Simulation summary

## boron nitride (BN), isolated sheet, +2% in-plane biaxial strain
HSE06@PBE results
VBM depth below vacuum: 6.70 eV